DFT results

amorphous InGaZnO4 with 6.9 OH per nm², surface O atom (bonded to Ga and In, and to Zn of the adsorbate; 0.3 Å below the adsorbate-free surface's top heavy atom) beside the adsorbed product of the step O-H* + O-ZnEt* → (O)2Zn* + C2H6 (earlier: ZnEt2 binds at O-H and loses Et as C2H6), coverage 0.86 per nm²
functional: r2SCAN on r2SCAN+rVV10 geometries
remark: one small patch, and a learned potential made the glass; the surface is metastable, as it has a lower form; the product may have lower forms
Bader atomic charge q(O) in the electronic ground state: -1.22 e
Bader charge on O in the core-hole state, including the charge of the hole: -0.76 e

hydroxylated α-cristobalite SiO₂(101) (single silanols, 4.9 OH/nm²), O atom (in C5H13O2Si; bonded to C and Si; accepting an H bond from O; one of 2 alike) of the adsorbed product of the step O-H* + Si(nPr)(OMe)3 → O-Si(nPr)(OMe)2* + MeOH, coverage 0.61 × 10¹⁴ cm⁻²
functional: r2SCAN on r2SCAN+rVV10 geometries
remark: the product may have lower forms
Bader atomic charge q(O) in the electronic ground state: -1.39 e
Bader charge on O in the core-hole state, including the charge of the hole: -0.79 e
screening electrons gained by the adsorbate with the core hole (Bader count, which overstates charge transfer): 0.10

clean (1̄11)-oriented monoclinic HfO₂ surface, surface O atom (bonded to 2 Hf, and to Si of the adsorbate; 0.1 Å above the adsorbate-free surface's top heavy atom) beside reacted SiH3(NiPr2) (split into C6H16NSi (on O) and H (on Hf)), coverage 0.76 × 10¹⁴ cm⁻²
functional: r2SCAN on r2SCAN+rVV10 geometries
remark: other products may be lower
Bader atomic charge q(O) in the electronic ground state: -1.50 e
Bader charge on O in the core-hole state, including the charge of the hole: -0.89 e

hydroxylated α-Al₂O₃(0001) surface with 15.3 bridging OH groups per nm², O atom (in C5HF6O2, which has no bond to the surface; bonded to C; accepting an H bond from O; one of 2 alike) of reacted hexafluoroacetylacetone (enol) (split into C5HF6O2 (with no bond to the surface) and H (on O)), coverage 0.73 × 10¹⁴ cm⁻²
functional: r2SCAN on r2SCAN+rVV10 geometries
remark: other products may be lower
Bader atomic charge q(O) in the electronic ground state: -1.18 e
Bader charge on O in the core-hole state, including the charge of the hole: -0.71 e
screening electrons gained by the adsorbate with the core hole (Bader count, which overstates charge transfer): 0.08
full span of initial-state O 1s XPS shifts within the set of like atoms (highest − lowest): 0.28 eV

Si2N2O (Cmc21), Al on Si's site, charge -1, atom: O with 1 Si at 1.58 Å and 1 Al at 1.72 Å, 1.7 Å from the defect
functional: r²SCAN
ground-state q_Bader(O): -1.63 e
change in O Bader charge relative to the perfect crystal: 0.01 e

wurtzite ZnO, Si at the Zn position next to Mg at the Zn position, charge state +2
functional: r²SCAN
q_Bader(O) for one atom 3.4 Å from the defect center: -1.36 e
average Bader charge of 2 Zn atoms 4.3 Å from the defect center: 1.28 e
average Bader charge of 2 Zn atoms 4.6 Å from the defect center: 1.28 e

pristine Rh(111), O atom (in O2; bonded to O, and to 2 Rh of the surface) of reacted O3 (split into O (on Rh) and O2 (on Rh)), coverage 1.01 × 10¹⁴ cm⁻²
functional: r2SCAN on r2SCAN+rVV10 geometries
remark: other products may be lower
Bader atomic charge q(O) in the electronic ground state: -0.39 e
Bader charge on O in the core-hole state, including the charge of the hole: -0.33 e
screening electrons gained by the adsorbate with the core hole (Bader count, which overstates charge transfer): 0.87

HfSiO4 (I41/amd), vacancy of Hf, charge 0
functional: r²SCAN
average Bader charge of 2 O atoms 1.9 Å from the defect center: -0.79 e
average Bader charge of 2 O atoms 2.2 Å from the defect center: -1.43 e
average Bader charge of 2 O atoms 2.3 Å from the defect center: -0.84 e
average Bader charge of 2 O atoms 2.5 Å from the defect center: -1.45 e
average Bader charge of 2 Si atoms 3.0 Å from the defect center: 3.18 e
average Bader charge of 2 Si atoms 3.5 Å from the defect center: 3.17 e

ordered Hf₀.₅Zr₀.₅O₂ (Pc), O vacancy defect, polar orthorhombic phase, alternating Hf/Zr (001) layers, charge state -2, O site coordinated by 2 Hf (2.13–2.25 Å) and 2 Zr (2.13–2.26 Å)
functional: r²SCAN
remark: the vacancy's electrons may be shared out unevenly
q_Bader(O) for one atom 2.6 Å from the defect center: -1.37 e
average Bader charge of 2 O atoms 2.7 Å from the defect center: -1.35 e
q_Bader(O) for one atom 2.8 Å from the defect center: -1.34 e
q_Bader(O) for one atom 2.9 Å from the defect center: -1.34 e
average Bader charge of 2 O atoms 3.4 Å from the defect center: -1.33 e
q_Bader(O) for one atom 3.5 Å from the defect center: -1.35 e

m-ZrO₂, Hg at the Zr position, charge state -2
functional: r²SCAN
average Bader charge of 2 O atoms 2.2 Å from the defect center: -1.23 e
q_Bader(O) for one atom 2.3 Å from the defect center: -1.29 e
average Bader charge of 2 O atoms 2.4 Å from the defect center: -1.27 e
average Bader charge of 2 O atoms 2.5 Å from the defect center: -1.32 e
average Bader charge of 3 Zr atoms 3.4 Å from the defect center: 2.65 e
average Bader charge of 4 Zr atoms 3.5 Å from the defect center: 2.65 e

4H-SiC (P63mc), O on C's site next to O on C's site, 4H polytype, charge +2, on the C site with 4 Si at 1.88 to 1.90 Å, atom: O with 3 Si at 1.85 to 1.86 Å, part of the defect
functional: r²SCAN
ground-state q_Bader(O): -1.66 e

an extra O atom in amorphous Ta4N5, in one cell, at the highest saddle of the easiest endless path, with nearby atoms Ta 1.96, Ta 2.05, Ta 2.11, N 2.15 Å away
functional: r²SCAN
remark: a learned potential made the glass
Bader atomic charge q(O): -1.20 e
est. partial vol. of O: 8.9 Å^3
maximum host-atom displacement d_max (found for nitrogen): 0.47 Å